{"formula": "noncentrosymmetric orthorhombic Pca2₁ polymorph of HfO2", "case": "coherent with the (011) plane of the polar phase at -3% biaxial strain, in its own most stable orientation", "xc": "r²SCAN", "remark": "not checked against measurements", "energy difference from the polar Pca2_1 film, E − E_film(Pca2_1) [meV per formula unit]": 0.0}